Relaxed structures from a DFT study of Zn on Si's site at the 90° Shockley partial in Si (Fd-3m)

They can include metastable forms and reference structures, such as a clean host or a free molecule. Learned potentials proposed many of the starting structures, and made any amorphous part.

The defect in the dipole's cell (Si575Zn, charge -1, net moment 1 μB), relaxed in r2SCAN:
576
Lattice="18.8602 -18.9094 0.0129 21.0645 18.9094 -0.0214 0 0 15.3992" pbc="T T T"
Si 19.633 -16.15 0.017
Si 21.822 -15.347 0.018
Si 15.056 -13.014 0.011
Si 21.735 -12.99 0.013
Si 17.279 -12.212 0.015
Si 23.921 -12.158 0.012
Si 10.547 -9.871 0.016
Si 17.258 -9.844 0.011
Si 23.902 -9.816 0.008
Si 19.485 -9.055 0.011
Si 19.523 -6.693 0.011
Si 26.139 -6.689 0
Si 8.259 -5.883 0.01
Si 15.071 -5.899 0.005
Si 21.753 -5.9 0.007
Si 28.352 -5.916 0.023
Si 34.819 -3.658 -0.003
Si 28.418 -3.568 0.033
Si 15.172 -3.532 0.004
Si 21.867 -3.541 0.006
Si 3.678 -2.755 0.019
Si 17.447 -2.758 0.004
Si 24.104 -2.747 -0.003
Si 17.744 -0.408 0.012
Si 1.078 0.396 0.028
Si 20.261 2.745 0.005
Si 33.977 2.668 -0.004
Si 7.337 2.792 0.001
Si 13.743 2.893 0.016
Si 22.511 3.542 0.005
Si 29.311 3.47 0.044
Si 36.19 3.526 -0.001
Si 15.952 3.603 0.007
Si 16.014 5.938 0.009
Si 22.617 5.901 0.004
Si 29.342 5.851 0.036
Si 31.599 6.636 -0.002
Si 18.226 6.706 0.003
Si 24.86 6.68 0.007
Si 24.891 9.047 0.003
Si 11.642 9.064 -0.01
Si 18.249 9.051 0.005
Si 13.848 9.828 0.025
Si 20.455 9.847 -0.001
Si 27.125 9.834 0.015
Si 20.421 12.203 -0.003
Si 27.101 12.208 0.001
Si 16.026 12.924 -0.005
Si 22.63 12.995 -0.005
Si 22.535 15.354 -0.008
Si 18.106 16.132 -0.01
Si 3.344 -0.396 0.08
Si 7.628 0.429 0.071
Si 13.825 12.161 0.057
Si 30.622 -2.796 0.166
Si 13.349 0.611 0.263
Si 31.19 -0.552 0.724
Si 11.135 0.616 1.255
Si 33.363 -0.619 1.706
Si 11.722 -3.425 1.805
Si 10.576 2.867 1.759
Si 16.309 -16.152 1.935
Si 18.511 -15.349 1.941
Si 18.416 -12.992 1.936
Si 25.022 -12.957 1.922
Si 13.888 -12.264 1.936
Si 20.624 -12.199 1.936
Si 13.89 -9.869 1.928
Si 20.597 -9.843 1.932
Si 27.188 -9.816 1.906
Si 16.13 -9.066 1.938
Si 29.406 -9.091 1.926
Si 9.43 -9.042 1.942
Si 22.805 -9.041 1.934
Si 29.406 -6.771 1.933
Si 16.169 -6.689 1.94
Si 22.84 -6.69 1.931
Si 9.435 -6.637 1.93
Si 18.416 -5.909 1.936
Si 25.055 -5.905 1.925
Si 11.688 -5.825 1.869
Si 25.153 -3.553 1.926
Si 4.832 -3.531 1.948
Si 18.525 -3.545 1.939
Si 33.762 -2.91 1.939
Si 20.778 -2.752 1.927
Si 14.06 -2.703 1.907
Si 21.058 -0.401 1.91
Si 27.636 -0.423 1.886
Si 23.333 0.389 1.858
Si 37.699 0.397 1.907
Si 23.62 2.74 1.92
Si 4.071 2.762 1.933
Si 16.966 2.753 1.936
Si 32.718 3.366 1.922
Si 19.193 3.543 1.932
Si 25.909 3.492 1.917
Si 6.223 3.609 1.905
Si 12.71 3.729 1.921
Si 32.713 5.786 1.917
Si 19.297 5.897 1.929
Si 25.985 5.87 1.923
Si 12.733 6.037 1.93
Si 14.948 6.738 1.934
Si 21.52 6.696 1.927
Si 8.34 6.771 1.862
Si 28.26 9.043 1.944
Si 14.953 9.065 1.945
Si 21.555 9.056 1.926
Si 17.155 9.838 1.932
Si 23.779 9.848 1.925
Si 17.121 12.178 1.932
Si 23.754 12.213 1.923
Si 19.309 12.987 1.923
Si 25.977 13.013 1.926
Si 19.212 15.338 1.915
Si 21.396 16.143 1.916
Si 21.074 18.502 1.923
Si 31.598 -6.004 2.023
Si 27.369 -2.779 1.954
Si 7.057 -2.704 1.956
Si 14.531 -0.374 2.008
Si 4.476 0.416 2
Si 16.749 0.399 1.959
Si 30.367 2.642 2.02
Si 28.241 6.65 1.968
Si 31.58 -3.677 2.086
Si 6.79 -0.338 2.106
Si 29.829 0.33 2.361
Si 11.235 -0.342 3.463
Si 34.279 0.332 3.694
Si 9.465 3.685 3.695
Si 26.09 -9.066 3.839
Si 12.775 -9.035 3.846
Si 26.097 -6.738 3.85
Si 12.793 -6.634 3.824
Si 24.083 -2.757 3.846
Si 10.661 -2.649 3.753
Si 24.303 -0.402 3.823
Si 36.58 -0.418 3.794
Si 1.097 0.404 3.844
Si 26.522 0.369 3.773
Si 33.98 2.697 3.824
Si 13.684 2.782 3.827
Si 22.52 3.539 3.844
Si 36.203 3.527 3.834
Si 22.626 5.904 3.847
Si 9.448 6.009 3.764
Si 24.872 6.686 3.843
Si 24.908 9.063 3.845
Si 20.414 12.193 3.848
Si 27.143 12.261 3.848
Si 22.62 12.987 3.846
Si 22.519 15.343 3.84
Si 18.112 16.142 3.841
Si 19.639 -16.146 3.867
Si 21.826 -15.342 3.869
Si 15.059 -13.015 3.856
Si 21.73 -12.992 3.861
Si 17.283 -12.217 3.86
Si 23.923 -12.193 3.857
Si 10.546 -9.875 3.862
Si 17.261 -9.851 3.858
Si 23.89 -9.85 3.855
Si 19.487 -9.062 3.857
Si 19.524 -6.701 3.856
Si 28.312 -6.034 3.854
Si 15.056 -5.872 3.863
Si 21.749 -5.904 3.855
Si 8.323 -5.802 3.864
Si 28.336 -3.725 3.863
Si 34.825 -3.624 3.885
Si 15.131 -3.495 3.869
Si 21.856 -3.549 3.85
Si 8.311 -3.387 3.854
Si 3.654 -2.762 3.863
Si 17.426 -2.745 3.865
Si 3.331 -0.403 3.869
Si 17.727 -0.395 3.919
Si 13.432 0.424 3.901
Si 19.999 0.393 3.868
Si 20.271 2.745 3.854
Si 26.986 2.7 3.876
Si 7.292 2.894 3.856
Si 15.901 3.551 3.856
Si 29.35 5.826 3.915
Si 15.991 5.903 3.858
Si 31.605 6.629 3.851
Si 18.208 6.682 3.853
Si 11.641 6.774 3.852
Si 18.239 9.031 3.852
Si 11.638 9.094 3.858
Si 13.857 9.815 3.878
Si 20.445 9.837 3.851
Si 27.145 9.872 3.858
Si 13.843 12.137 3.909
Si 16.025 12.946 3.867
Si 30.469 -2.859 4.023
Si 29.322 3.427 3.971
Si 7.702 0.604 4.122
Si 29.894 -0.613 4.56
Si 9.906 0.608 5.123
Si 27.684 -0.612 5.537
Si 10.443 2.852 5.627
Si 11.712 -3.435 5.739
Si 33.422 -0.433 5.717
Si 37.704 0.394 5.711
Si 8.354 6.75 5.714
Si 21.107 18.51 5.747
Si 16.293 -16.157 5.787
Si 18.501 -15.358 5.792
Si 18.408 -12.999 5.789
Si 25.02 -12.943 5.796
Si 13.936 -12.211 5.783
Si 20.617 -12.209 5.788
Si 20.586 -9.853 5.786
Si 13.913 -9.834 5.77
Si 27.194 -9.827 5.759
Si 16.149 -9.051 5.781
Si 22.794 -9.06 5.78
Si 29.4 -9.063 5.794
Si 9.429 -9.049 5.789
Si 16.182 -6.683 5.778
Si 22.819 -6.714 5.782
Si 29.399 -6.741 5.801
Si 9.434 -6.647 5.785
Si 31.605 -6.001 5.842
Si 18.427 -5.907 5.781
Si 25.029 -5.943 5.775
Si 11.682 -5.833 5.763
Si 25.092 -3.608 5.779
Si 4.817 -3.545 5.78
Si 18.537 -3.548 5.779
Si 27.3 -2.896 5.77
Si 20.788 -2.753 5.778
Si 33.708 -2.799 5.783
Si 7.028 -2.707 5.77
Si 14.021 -2.697 5.818
Si 21.065 -0.402 5.788
Si 4.316 0.409 5.821
Si 16.594 0.404 5.845
Si 23.3 0.404 5.767
Si 16.953 2.747 5.784
Si 4.074 2.774 5.782
Si 23.598 2.753 5.779
Si 19.188 3.533 5.776
Si 25.871 3.529 5.777
Si 32.855 3.502 5.785
Si 6.231 3.631 5.8
Si 12.656 3.583 5.754
Si 12.701 5.928 5.762
Si 19.295 5.892 5.776
Si 25.969 5.896 5.777
Si 32.78 5.877 5.774
Si 14.915 6.691 5.784
Si 21.52 6.687 5.773
Si 28.224 6.672 5.806
Si 14.938 9.03 5.798
Si 21.554 9.048 5.773
Si 28.254 9.056 5.786
Si 17.147 9.808 5.778
Si 23.778 9.836 5.771
Si 17.125 12.149 5.775
Si 23.749 12.201 5.768
Si 19.308 12.984 5.772
Si 25.969 13.002 5.77
Si 19.219 15.342 5.767
Si 21.405 16.147 5.768
Si 31.58 -3.678 5.893
Si 6.525 -0.372 5.882
Si 14.269 -0.336 5.946
Si 30.629 2.681 5.885
Si 31.238 0.373 6.177
Si 9.813 -0.373 7.309
Si 26.756 0.337 7.538
Si 10.41 -2.681 7.596
Si 24.444 -0.407 7.638
Si 34.514 0.364 7.611
Si 9.462 3.677 7.587
Si 9.439 5.999 7.641
Si 19.634 -16.149 7.72
Si 21.822 -15.348 7.72
Si 15.065 -13.001 7.715
Si 21.734 -12.99 7.714
Si 17.287 -12.206 7.717
Si 23.92 -12.16 7.712
Si 10.548 -9.868 7.716
Si 17.26 -9.84 7.713
Si 23.899 -9.818 7.708
Si 12.784 -9.055 7.698
Si 19.486 -9.053 7.711
Si 26.106 -9.036 7.685
Si 12.815 -6.669 7.675
Si 19.522 -6.693 7.711
Si 26.131 -6.696 7.7
Si 8.259 -5.882 7.709
Si 15.072 -5.898 7.705
Si 21.75 -5.902 7.708
Si 28.344 -5.929 7.723
Si 28.39 -3.583 7.73
Si 34.812 -3.638 7.682
Si 8.186 -3.509 7.698
Si 15.172 -3.532 7.704
Si 21.858 -3.543 7.709
Si 3.68 -2.753 7.72
Si 17.447 -2.758 7.705
Si 24.092 -2.751 7.702
Si 17.744 -0.408 7.714
Si 36.725 -0.413 7.665
Si 1.083 0.398 7.733
Si 19.985 0.394 7.697
Si 20.258 2.745 7.705
Si 27.018 2.698 7.664
Si 34.007 2.7 7.717
Si 7.336 2.792 7.701
Si 13.742 2.893 7.716
Si 29.327 3.44 7.739
Si 22.506 3.542 7.703
Si 36.217 3.542 7.706
Si 15.952 3.602 7.707
Si 29.354 5.837 7.716
Si 16.014 5.937 7.71
Si 22.615 5.902 7.702
Si 31.606 6.639 7.7
Si 11.644 6.741 7.682
Si 18.226 6.702 7.702
Si 24.858 6.681 7.703
Si 18.25 9.047 7.703
Si 24.89 9.048 7.701
Si 11.643 9.063 7.69
Si 13.851 9.821 7.722
Si 20.456 9.847 7.698
Si 27.123 9.84 7.709
Si 20.423 12.202 7.696
Si 27.1 12.213 7.698
Si 16.024 12.935 7.687
Si 22.631 12.996 7.695
Si 22.538 15.354 7.693
Si 18.107 16.132 7.688
Si 3.348 -0.395 7.782
Si 7.628 0.429 7.771
Si 13.83 12.152 7.753
Si 30.605 -2.855 7.854
Si 13.35 0.61 7.963
Si 31.148 -0.609 8.35
Si 11.135 0.616 8.954
Si 33.343 -0.613 9.375
Si 11.722 -3.425 9.505
Si 10.576 2.867 9.459
Si 16.31 -16.152 9.648
Si 18.513 -15.349 9.646
Si 18.416 -12.992 9.64
Si 25.022 -12.957 9.623
Si 13.89 -12.261 9.639
Si 20.624 -12.199 9.637
Si 13.891 -9.868 9.631
Si 20.597 -9.843 9.634
Si 27.187 -9.817 9.607
Si 16.13 -9.066 9.64
Si 29.405 -9.093 9.626
Si 9.43 -9.041 9.642
Si 22.805 -9.041 9.635
Si 29.404 -6.773 9.634
Si 16.169 -6.689 9.641
Si 22.839 -6.69 9.633
Si 9.436 -6.637 9.63
Si 18.416 -5.909 9.638
Si 25.055 -5.905 9.626
Si 11.688 -5.824 9.569
Si 25.152 -3.552 9.628
Si 4.833 -3.531 9.649
Si 18.525 -3.545 9.641
Si 33.755 -2.906 9.625
Si 20.777 -2.753 9.633
Si 14.06 -2.702 9.608
Si 21.056 -0.401 9.618
Si 27.609 -0.42 9.569
Si 23.329 0.39 9.572
Si 37.704 0.397 9.619
Si 23.617 2.742 9.615
Si 4.072 2.762 9.634
Si 16.966 2.753 9.637
Si 32.722 3.374 9.637
Si 19.193 3.542 9.633
Si 25.905 3.496 9.61
Si 6.223 3.609 9.605
Si 12.71 3.729 9.621
Si 32.714 5.792 9.624
Si 19.297 5.897 9.629
Si 25.983 5.873 9.617
Si 12.733 6.036 9.63
Si 14.948 6.738 9.635
Si 21.52 6.695 9.627
Si 28.239 6.651 9.647
Si 8.34 6.77 9.562
Si 28.26 9.044 9.63
Si 14.952 9.065 9.646
Si 21.555 9.055 9.626
Si 17.155 9.837 9.626
Si 23.779 9.847 9.625
Si 17.122 12.176 9.621
Si 23.755 12.212 9.623
Si 19.31 12.986 9.621
Si 25.978 13.012 9.626
Si 19.212 15.337 9.614
Si 21.397 16.143 9.615
Si 21.078 18.502 9.626
Si 31.6 -6.019 9.716
Si 27.368 -2.777 9.657
Si 7.058 -2.705 9.656
Si 14.532 -0.374 9.71
Si 4.478 0.416 9.702
Si 16.75 0.399 9.662
Si 30.366 2.66 9.726
Si 31.583 -3.698 9.782
Si 6.791 -0.338 9.806
Si 29.799 0.349 9.973
Si 11.234 -0.342 11.162
Si 34.229 0.302 11.415
Si 9.466 3.684 11.394
Si 26.093 -9.061 11.539
Si 12.773 -9.035 11.547
Si 26.104 -6.732 11.55
Si 12.793 -6.635 11.525
Si 10.66 -2.649 11.453
Si 24.327 -0.399 11.53
Si 36.552 -0.423 11.486
Si 1.098 0.404 11.547
Si 26.552 0.375 11.486
Si 33.953 2.672 11.547
Si 13.684 2.782 11.527
Si 22.523 3.539 11.544
Si 36.18 3.513 11.541
Si 22.628 5.903 11.547
Si 9.448 6.009 11.464
Si 24.874 6.686 11.543
Si 18.238 9.033 11.55
Si 24.909 9.062 11.544
Si 20.413 12.192 11.547
Si 27.145 12.256 11.546
Si 22.619 12.985 11.546
Si 22.518 15.342 11.541
Si 18.109 16.141 11.537
Si 19.64 -16.147 11.57
Si 21.826 -15.342 11.57
Si 15.051 -13.026 11.561
Si 21.731 -12.99 11.562
Si 17.276 -12.222 11.562
Si 23.924 -12.191 11.557
Si 10.545 -9.876 11.563
Si 17.259 -9.855 11.559
Si 23.893 -9.847 11.555
Si 19.485 -9.063 11.558
Si 19.525 -6.702 11.557
Si 28.319 -6.021 11.554
Si 15.055 -5.873 11.564
Si 21.751 -5.903 11.557
Si 8.322 -5.803 11.564
Si 28.362 -3.709 11.562
Si 34.828 -3.641 11.568
Si 15.131 -3.495 11.57
Si 21.862 -3.547 11.553
Si 8.311 -3.388 11.554
Si 3.653 -2.764 11.564
Si 24.091 -2.753 11.551
Si 17.426 -2.745 11.567
Si 3.331 -0.404 11.57
Si 17.728 -0.395 11.622
Si 13.431 0.424 11.601
Si 20.001 0.394 11.574
Si 20.273 2.746 11.554
Si 26.979 2.714 11.566
Si 7.292 2.894 11.556
Si 15.901 3.552 11.557
Si 29.336 5.848 11.596
Si 15.991 5.904 11.559
Si 31.599 6.629 11.555
Si 18.208 6.684 11.552
Si 11.641 6.774 11.552
Si 11.637 9.093 11.559
Si 13.855 9.818 11.579
Si 20.445 9.836 11.551
Si 27.147 9.865 11.553
Si 13.839 12.141 11.614
Si 16.026 12.934 11.554
Si 30.5 -2.841 11.705
Si 29.295 3.467 11.662
Si 7.703 0.604 11.823
Si 30.025 -0.564 12.149
Si 9.906 0.608 12.823
Si 27.791 -0.591 13.215
Si 10.443 2.852 13.327
Si 11.712 -3.436 13.438
Si 33.358 -0.536 13.411
Si 37.687 0.386 13.405
Si 8.354 6.751 13.414
Si 21.095 18.509 13.443
Si 16.285 -16.164 13.487
Si 18.494 -15.361 13.492
Si 18.406 -13.002 13.489
Si 25.021 -12.943 13.495
Si 13.918 -12.224 13.483
Si 20.616 -12.208 13.488
Si 20.589 -9.851 13.486
Si 13.908 -9.844 13.47
Si 27.195 -9.825 13.459
Si 16.144 -9.055 13.481
Si 22.798 -9.055 13.479
Si 29.4 -9.061 13.493
Si 9.428 -9.049 13.489
Si 16.181 -6.686 13.478
Si 22.829 -6.707 13.481
Si 29.4 -6.738 13.502
Si 9.434 -6.648 13.485
Si 31.599 -5.985 13.546
Si 18.427 -5.908 13.48
Si 25.041 -5.929 13.475
Si 11.681 -5.833 13.463
Si 25.123 -3.591 13.477
Si 4.817 -3.549 13.48
Si 18.539 -3.549 13.479
Si 27.337 -2.868 13.469
Si 20.79 -2.752 13.479
Si 33.739 -2.846 13.48
Si 7.027 -2.708 13.47
Si 14.02 -2.697 13.518
Si 21.077 -0.403 13.49
Si 4.316 0.409 13.521
Si 16.592 0.405 13.545
Si 23.319 0.402 13.473
Si 16.954 2.748 13.484
Si 4.075 2.773 13.482
Si 23.602 2.754 13.479
Si 19.19 3.536 13.476
Si 25.873 3.529 13.479
Si 32.776 3.458 13.486
Si 6.232 3.631 13.5
Si 12.657 3.584 13.454
Si 32.762 5.846 13.474
Si 12.701 5.929 13.462
Si 19.295 5.895 13.476
Si 25.97 5.896 13.478
Si 14.914 6.694 13.484
Si 21.522 6.687 13.473
Si 28.223 6.673 13.509
Si 14.936 9.034 13.499
Si 21.555 9.048 13.473
Si 28.253 9.055 13.486
Si 17.146 9.809 13.476
Si 23.78 9.835 13.472
Si 17.123 12.149 13.473
Si 23.749 12.2 13.468
Si 19.306 12.984 13.471
Si 25.97 12.997 13.469
Si 19.214 15.341 13.466
Si 21.401 16.146 13.466
Si 31.581 -3.659 13.6
Si 6.525 -0.373 13.582
Si 14.268 -0.335 13.646
Si 30.508 2.684 13.565
Zn 31.204 0.446 13.954
Si 9.813 -0.373 15.009
Si 26.817 0.337 15.228
Si 10.409 -2.681 15.295
Si 24.484 -0.405 15.335
Si 34.471 0.327 15.281
Si 9.462 3.677 15.287
Si 9.44 6 15.34
Si 12.782 -9.056 15.396
Si 26.109 -9.03 15.385
Si 12.815 -6.67 15.374
Si 8.185 -3.509 15.398
Si 36.701 -0.415 15.357
Si 19.985 0.395 15.393
Si 27.022 2.704 15.371
Si 11.644 6.742 15.382
